TiFeN (P4/nmm, tetragonal), spin spiral, turn angle 90° / r²SCAN / electronic density of states near the Fermi level (within about 0.4 eV): 0.549 states/eV per atom / largest local magnetic moment (spin contribution): 2.417 μ_B